First-principles data

Crystal & Case & Method & Remark & Result \\
\hline
amorphous oxide with a metal composition of In:Ga:Zn = 2:3:1 & O atom (bonded to 2 In, 1 Ga and 1 Zn; 3.45 Å from the defect) at interstitial H (charge -1; as H on metal; nearest metals In at 1.8 Å, In at 2.1 Å, Ga at 2.7 Å, Ga at 2.8 Å and In at 3.2 Å) & LAK on r2SCAN geometries & such values missed their lab check; a learned potential made the glass; the structure isn't a minimum in HSE06; usually not the lowest form at this charge; includes a lasting rearrangement of the glass & ¹⁷O quadrupolar coupling constant C_Q 3.17 MHz \\
amorphous ternary oxide containing gallium and zinc in a mole ratio of 5 to 1 & O atom (bonded to 2 Ga and 1 Zn; 2.39 Å from the defect) at interstitial H (charge +1; as a hydroxyl; nearest metals Ga at 2.4 Å, Ga at 2.4 Å, Ga at 2.4 Å, Ga at 2.5 Å and Ga at 2.9 Å) & DFT-r2SCAN & such values missed their lab check; a learned potential made the glass & ¹⁷O quadrupolar coupling constant C_Q 5.68 MHz; asymmetry parameter of the nuclear quadrupole interaction 0.62 \\
amorphous In-Ga-Zn oxide (In:Ga:Zn = 3:1:2) & O atom (neighbours Ga at 1.86 Å (which has 4 O), In at 2.08 Å (6 O), In at 2.20 Å (6 O); 2.85 Å from the defect) at an O vacancy holding one H (charge -1; as H on metal; the missing O was bonded to 1 In, 1 Ga and 2 Zn; nearest metals Ga at 2.0 Å, Zn at 2.1 Å, Zn at 2.1 Å, In at 2.5 Å and Ga at 3.3 Å) & LAK on r2SCAN geometries & such values missed their lab check; a learned potential made the glass; it may ionize in a larger cell; metals trap two of the electrons, and in HSE06 such forms are almost never as stable as charge +1 & ¹⁷O quadrupolar coupling constant C_Q -4.15 MHz; asymmetry parameter of the nuclear quadrupole interaction 0.64 \\
amorphous oxide with a metal composition of In:Ga:Zn = 3:2:1 & O atom (bonded to 3 In and 1 Ga; 2.83 Å from the defect) at interstitial H (charge -1; as a hydroxyl; nearest metals In at 2.6 Å, Zn at 2.6 Å, In at 2.7 Å, Ga at 2.8 Å and Ga at 3.0 Å) & LAK on r2SCAN geometries & such values missed their lab check; a learned potential made the glass; it may ionize in a larger cell; metals trap two of the electrons, and in HSE06 such forms are almost never as stable as charge +1; the sign means little, as η is near 1 & ¹⁷O quadrupolar coupling constant C_Q -3.40 MHz \\
amorphous ternary oxide containing indium and zinc in a mole ratio of 2 to 1 & O atom (bonded to 4 In; 3.05 Å from the defect) at interstitial H (charge +1; as a hydroxyl; nearest metals Zn at 2.4 Å, In at 2.6 Å, In at 2.8 Å, In at 2.9 Å and In at 3.0 Å) & LAK on r2SCAN geometries & such values missed their lab check; a learned potential made the glass; the structure isn't a minimum in HSE06 & ¹⁷O quadrupolar coupling constant C_Q 3.14 MHz \\
amorphous ternary oxide containing indium and gallium in a mole ratio of 1 to 2 & O atom (neighbours Ga at 1.78 Å (which has 4 O), In at 2.14 Å (4 O), In at 2.16 Å (6 O); 2.72 Å from the defect) at an O vacancy holding one H (charge -1; as H on metal; the missing O was bonded to 3 Ga; nearest metals Ga at 1.6 Å, In at 2.2 Å, Ga at 2.3 Å, Ga at 2.9 Å and Ga at 3.4 Å) & HSE06 on r2SCAN geometries & such values missed their lab check; a learned potential made the glass; metals trap two of the electrons, and in HSE06 such forms are almost never as stable as charge +1 & ¹⁷O quadrupolar coupling constant C_Q 4.45 MHz; asymmetry parameter of the nuclear quadrupole interaction 0.82 \\
Ga2O3 with an amorphous structure & O atom (bonded to 3 Ga; 3.40 Å from the defect) at an O vacancy (charge 0; the missing O was bonded to 2 Ga; nearest metals Ga at 1.4 Å, Ga at 1.6 Å, Ga at 2.7 Å, Ga at 3.6 Å and Ga at 3.6 Å) & HSE06 on r2SCAN geometries & such values missed their lab check; a learned potential made the glass & ¹⁷O quadrupolar coupling constant C_Q 5.69 MHz \\
amorphous ternary oxide containing gallium and zinc in a mole ratio of 1 to 5 & O atom (bonded to 2 Ga and 1 Zn; 3.05 Å from the defect) at interstitial H (charge -1; as H on metal; nearest metals Zn at 1.6 Å, Zn at 1.7 Å, Zn at 2.7 Å, Zn at 2.9 Å and Zn at 3.0 Å) & HSE06 on r2SCAN geometries & such values missed their lab check; a learned potential made the glass; usually not the lowest form at this charge; includes a lasting rearrangement of the glass & ¹⁷O quadrupolar coupling constant C_Q 5.88 MHz \\